DFT results

| crystal | space group | case | method | result | expt. |
|---|---|---|---|---|---|
| Cu$_5$Ti$_2$I$_{13}$ (copper titanium iodide) | P1 | - | DFT-HSE06 | theoretical E$_{gap}$ 0.96 eV | - |
| ZrCo4Al8 | I4/mmm | - | DFT-r2SCAN | magnetic moment 0.00 μ_B/atom | - |
| Na3LaMn3O3(AsO4)3 | P63/m | - | r²SCAN+U | E$_{form}$ -2.12 eV per atom | - |
| La-Mg-Zn compound LaMgZn | P$\bar{6}$2m | - | DFT-PBE | magnetic moment 0.00 μ_B/atom | - |
| NaGe$_2$Cl$_5$ | C2 | - | DD-RSH-CAM with spin-orbit coupling | theoretical E$_{gap}$ 5.45 eV | - |
| Ta-Re compound TaRe$_3$ | P6$_3$/mmc | no spin | DFT-r2SCAN | V/N 15.6 Å3/atom | - |
| P$_4$S$_6$Br$_6$ | R3 | - | r²SCAN+D4 | E$_{form}$ -0.29 eV per atom | - |
| Sc-Mg-Ni compound ScMgNi$_4$ | F$\bar{4}$3m | - | DFT-r2SCAN | E$_{form}$ -0.38 eV per atom | - |
| Rb2KNaO2 | Ibam | - | DFT-PBE | theoretical smallest direct gap 1.58 eV | - |
| YMnO$_3$ (yttrium manganese oxide) | Cc | - | r²SCAN+U+rVV10 | magnetic moment 0.80 μ_B/atom | YMnO3 (hexagonal, P63cm): saturation moment per atom = 0.04 μB (in a saturating field, average per Mn over oxygen-deficient strained film on Al2O3 with coexisting ferromagnetic and antiferromagnetic regions, SQUID magnetometry) |
| CsFeSnS4 | Cm | - | r²SCAN+rVV10 | crystal density 3.46 g/cm3; energy relative to competing phases 131 meV atom⁻¹; crystal binding energy relative to isolated atoms 3.79 eV per atom | - |
| Na2RuP | P4/nmm | - | DFT-r2SCAN | shear modulus 23 GPa; Young's modulus 55 GPa | - |